Simulation summary

We ran r2SCAN on PdAg3 in I4/mmm and found that its formation energy is -0.07 eV per atom.
When HfSnSe2Te2 in Pm is calculated with PBE+D3(BJ), the formation energy is -0.62 eV per atom.
When CaLaAlO4 in I4mm is calculated with MACE-MPA-0 (machine-learned potential), the formation energy is -3.35 eV per atom.
We ran PET-OMAD-S (machine-learned potential) on a two-dimensional crystal of Hf4SeS3Te4 and found that its formation energy is -1.16 eV per atom.
When ordered Cs0.75Rb0.25O in C2 is calculated with PBEsol, the formation energy is -1.12 eV per atom.
When ScGaInN3 in Pm is calculated with PET-OMat-S (machine-learned potential), the formation energy is -0.52 eV per atom.
We ran PBEsol on NaLiBa6N2 in P-6m2 and found that its formation energy is -0.31 eV per atom.
When a two-dimensional crystal of 3R-niobium disulfide (1 monolayer) is calculated with r2SCAN+rVV10, the formation energy is -1.20 eV per atom.